Simulation summary

| compound | space group | functional | mixing energy relative to Pt2AgCuAl4 and Ni2AgCuAl4 in the Pmm2 structure [meV per atom] |
|---|---|---|---|
| orthorhombic NiPtAgCuAl4 | Pmm2, #25 | EAM (force field) | -2.622 |